At the r²SCAN+rVV10 level, a rearranged form of amorphous SiO2 with OH, after adsorbing 4.1 HF per nm² (1.45 nm² cell) (remark: a rebuilt layer, which a real surface needn't reach; from a provisional projection; one patch of a glass that a learned potential made) shows a mean F-Si ICOHP for added F bonded to 1 Si of -8.97 eV and an average covalent bond order ICOBI between F and Si for newly added F bonded to 1 Si of 0.66. According to r²SCAN+rVV10, initially clean Si(100)-p(2×2) with buckled dimers after adsorption of 1.7 F atoms per nm² (surface area of 1.18 nm² per cell) (remark: from a provisional projection) has a mean F-Si ICOHP for added F bonded to 1 Si of -8.02 eV and an average covalent bond order ICOBI between F and Si for newly added F bonded to 1 Si of 0.65.